1. GaAuMg₂Se₄(100) slab (space group I-42m), film 14.8 angstroms in thickness: PBEsol surface energy 0.6 J/m²
2. CdBaS₂(001) slab (space group Pnma), film 20.7 angstroms in thickness: r2SCAN (remark: doubtful: it includes the strain energy of another functional's geometry) surface energy 0.6 J/m²
3. Au5Ag2In3 (space group C2/c), (001) surface, 10.3 Å film: r2SCAN surface energy 0.8 J/m²
4. IrNb₈(110) slab (space group I4/mmm), film 20.5 angstroms in thickness: PET-OMAD-S (machine-learned potential) surface energy 2.4 J/m²
5. La2Au (space group Pnma), (001) surface, 14.1 Å film: r²SCAN+SOC (remark: doubtful: it includes the strain energy of another functional's geometry) surface energy 0.8 J/m²
6. In₃Ir(010) slab (space group Pnma), film 4.2 angstroms in thickness: PBEsol surface energy 1.1 J/m²
7. Ga₂AsSb(110) slab (space group Pmn2₁), film 8.1 angstroms in thickness: SevenNet-l3i5+D3(BJ) (machine-learned potential) surface energy 0.8 J/m²
8. YPd2Si (space group P63/mmc), (10-10) surface, 7.3 Å film: SCAN+rVV10 (remark: doubtful: it includes the strain energy of another functional's geometry) surface energy 2.0 J/m²
9. SrScAs (space group I4/mmm), (100) surface, 8.7 Å film: BEEF-vdW (remark: doubtful: it includes the strain energy of another functional's geometry) surface energy 0.8 J/m²
10. AuLiS₂(100) slab (space group C2/m), film 13.4 angstroms in thickness: PET-OMat-S (machine-learned potential) surface energy 0.1 J/m²
11. CuCo₆(001) slab (space group C2/m), film 7.3 angstroms in thickness: HSE06 (remark: doubtful: it includes the strain energy of another functional's geometry) surface energy 2.0 J/m²
12. LiRbSe(100) slab (space group P4/nmm), film 6.8 angstroms in thickness: LDA (remark: doubtful: it includes the strain energy of another functional's geometry) surface energy 0.5 J/m²
13. BeSrAsH(11-20) slab (space group P3m1), film 7.9 angstroms in thickness: r2SCAN surface energy 0.8 J/m²
14. RhIrTi₂(001) slab (space group Cmcm), film 6.4 angstroms in thickness: PBEsol surface energy 2.4 J/m²
15. Rb₅Cl₄I(100) slab (space group C2/m), film 13.6 angstroms in thickness: HSE12s (remark: doubtful: it includes the strain energy of another functional's geometry) surface energy 0.2 J/m²
16. TiInAgS₃(010) slab (space group Cmcm), film 7.6 angstroms in thickness: PET-MAD-S 1.6 (machine-learned potential) surface energy 0.5 J/m²